First-principles data

Compound & System & Functional & Remark & Result \\
\hline
bare tungsten(110) & reaction TaCl5 → TaCl4* + Cl* at a full inhibitor layer of aniline (bound by aniline → C6H6N* + ½ H2; 2.7 per nm²), less one molecule per cell,, supercell area of 1.48 nm² & rev-vdW-DF2//r²SCAN+rVV10 & not checked against measurements & E$_{TS}$ − E(separated reactants) -2.78 eV; E$_{TS}$ − E$_{IS}$, with the adsorbed state as initial state (IS) 0.57 eV; ΔE$_{rxn}$ (separated reactants → adsorbed products) -2.80 eV \\
bare ruthenium(0001) & reaction Ru(tmm)(CO)3 → C7H5O3Ru* + H* (by C-H scission; Ru(tmm)(CO)3 = tricarbonyl(trimethylenemethane)ruthenium) at a full inhibitor layer of butyl(dimethylamino)dimethylsilane (bound by SiMe2(nBu)(NMe2) → SiC8H20N* + ½ H2; 1.9 per nm²), supercell area of 1.57 nm² & r²SCAN+rVV10 & not checked against measurements; a higher saddle may lie on the way; the inhibitors move aside, over an unknown barrier; the top may be a constrained point on the way into the layer & E$_{TS}$ − E(separated reactants) -0.08 eV; transition-state destabilization by the inhibitor (positive if raised), inhibited minus uninhibited surface at their respective best sites 3.55 eV \\
amorphous HfO2 with 6.7 OH per nm² & reaction O-H* + HfCl4 → O-HfCl3* + HCl at a full inhibitor layer of trichloro(propyl)silane (bound by Si(nPr)Cl3 + H* → SiC3H7Cl2* + HCl; 2.5 per nm²), less one molecule per cell,, 1.19 nm² cell & rev-vdW-DF2//r²SCAN+rVV10 & not checked against measurements; one patch of a glass that a learned potential made & E$_{TS}$ − E(separated reactants) -0.62 eV; E$_{TS}$ − E$_{IS}$, with the adsorbed state as initial state (IS) 0.88 eV; transition-state destabilization by the inhibitor (positive if raised), inhibited minus uninhibited surface at their respective best sites 0.70 eV; ΔE$_{rxn}$ (separated reactants → adsorbed products) -0.93 eV; overall reaction energy, separated reactants to separated products -0.66 eV \\
bare copper(111) & reaction [C4H9S]* + Ru(EtCp)(NC4H4) → EtCp* + [C4H9S]Ru(NC4H4) (Ru(EtCp)(NC4H4) = (ethylcyclopentadienyl)(pyrrolyl)ruthenium) at a full inhibitor layer of butanethiol (bound by BuSH → C4H9S* + ½ H2; 6.1 per nm²), supercell area of 1.48 nm² & rev-vdW-DF2//r²SCAN+rVV10 & not checked against measurements; a structure isn't fully relaxed; a surface atom is drawn up, over an unknown barrier; an inhibitor lifts off the surface, over an unknown barrier; from a constrained structure, not a true saddle & E$_{TS}$ − E(separated reactants) 4.23 eV; E$_{TS}$ − E$_{IS}$, with the adsorbed state as initial state (IS) 4.60 eV \\
amorphous SiO$_2$ surface with an OH density of 4.1 nm⁻² & reaction [C4H12NSi]* + RuCpEt(CO)2 → [C4H12NSi]Ru(C5H5)Et(CO)* + CO (RuCpEt(CO)2 = dicarbonyl(cyclopentadienyl)(ethyl)ruthenium) at a full inhibitor layer of bis(dimethylamino)dimethylsilane (bound by SiMe2(NMe2)2 + H* → SiC4H12N* + C2H7N; 2.1 per nm²), less one molecule per cell,, supercell area of 1.45 nm² & HSE06-D3(BJ)//r²SCAN+rVV10 & not checked against measurements; an unconfirmed saddle; one patch of a glass that a learned potential made; the reference layer relaxed to a lower form; the slab has a lower form & E$_{TS}$ − E(separated reactants) 1.83 eV; E$_{TS}$ − E$_{IS}$, with the adsorbed state as initial state (IS) 2.67 eV \\
clean TiN(100) surface & reaction Ru(tmm)(CO)3 → Ru(tmm)(CO)2* + CO* (Ru(tmm)(CO)3 = tricarbonyl(trimethylenemethane)ruthenium) at a full inhibitor layer of phenylphosphonic acid (bound by PhPO3H2 → PC6H6O3* + ½ H2; 4.5 per nm²), less one molecule per cell,, supercell area of 1.78 nm² & r²SCAN+rVV10 & not checked against measurements; a higher saddle may lie on the way; from a constrained structure, not a true saddle & E$_{TS}$ − E(separated reactants) 2.08 eV; E$_{TS}$ − E$_{IS}$, with the adsorbed state as initial state (IS) 2.68 eV; transition-state destabilization by the inhibitor (positive if raised), inhibited minus uninhibited surface at their respective best sites 2.85 eV \\
amorphous MoO3 with 4.1 OH per nm² (a model of molybdenum's native oxide) & reaction Ru(tmm)(CO)3 → Ru(tmm)(CO)2* + CO (Ru(tmm)(CO)3 = tricarbonyl(trimethylenemethane)ruthenium) at a full inhibitor layer of butylphosphonic acid (bound by BuPO3H2 + OH* → PC4H10O3* + H2O; 3.4 per nm²), less one molecule per cell,, 1.46 nm² cell & HSE06-D3(BJ)//r²SCAN+rVV10 & not checked against measurements; a structure isn't fully relaxed; from a constrained structure, not a true saddle; one patch of a glass that a learned potential made; the reference layer relaxed to a lower form & E$_{TS}$ − E(separated reactants) 1.89 eV; E$_{TS}$ − E$_{IS}$, with the adsorbed state as initial state (IS) 2.49 eV; transition-state destabilization by the inhibitor (positive if raised), inhibited minus uninhibited surface at their respective best sites 0.86 eV \\
m-ZrO$_2$($\bar{1}$11) hydroxylated with 4.5 bridging OH nm⁻² & reaction Zr(NMe2)4 → Zr(NMe2)4* (between the inhibitors; Zr(NMe2)4 = tetrakis(dimethylamido)zirconium) at a full inhibitor layer of butanethiol (bound by BuSH + OH* → C4H9S* + H2O; 3.0 per nm²), less one molecule per cell,, supercell area of 1.33 nm² & ωB97M-V//r²SCAN+rVV10 & not checked against measurements; a lower path may exist; the top may be a constrained point on the way into the layer & E$_{TS}$ − E(separated reactants) -1.06 eV; E$_{TS}$ − E$_{IS}$, with the adsorbed state as initial state (IS) 0.80 eV \\
amorphous Al$_2$O$_3$ surface with an OH density of 7.2 nm⁻² & reaction O-H* + MoO2(acac)2 → O-MoO2(acac)* + Hacac (MoO2(acac)2 = bis(acetylacetonato)dioxomolybdenum) at a full inhibitor layer of bis(dimethylamino)dimethylsilane (bound by SiMe2(NMe2)2 + H* → SiC4H12N* + C2H7N; 1.8 per nm²), supercell area of 1.11 nm² & ωB97M-V//r²SCAN+rVV10 & not checked against measurements; a higher saddle may lie on the way; an unconfirmed saddle; one patch of a glass that a learned potential made; the slab has a lower form & E$_{TS}$ − E(separated reactants) -0.07 eV \\
disordered RuO$_2$ layer on Ru(0001), with 3.8 OH per nm² (a model of ruthenium's native oxide) & reaction O-H* + HfCpCl3 → O-Hf(C5H5)Cl2* + HCl (HfCpCl3 = trichloro(cyclopentadienyl)hafnium), supercell area of 1.57 nm² & RPBE//r²SCAN+rVV10 & r2SCAN+rVV10 missed its lab check on barriers; a higher saddle may lie on the way; its electronic state is in doubt; one patch of a glass that a learned potential made; other bonds change too & E$_{TS}$ − E(separated reactants) 2.08 eV \\
bare cobalt(0001) & reaction [C4H9O3P]H* + Hf(NMe2)4 → [C4H9O3P]Hf(NMe2)3* + HNMe2 (Hf(NMe2)4 = tetrakis(dimethylamido)hafnium) at a full inhibitor layer of butylphosphonic acid (bound by BuPO3H2 → PC4H10O3* + ½ H2; 5.4 per nm²), supercell area of 1.47 nm² & rev-vdW-DF2//r²SCAN+rVV10 & not checked against measurements; a structure isn't fully relaxed; from a constrained structure, not a true saddle & E$_{TS}$ − E(separated reactants) 4.39 eV; E$_{TS}$ − E$_{IS}$, with the adsorbed state as initial state (IS) 4.90 eV \\